Calculated properties

K2FeGeO4 (I-4) by r2SCAN+U → closest Ge–O contact distance 1.77 Å, closest Fe–O contact distance 2.00 Å, closest K–O contact distance 2.64 Å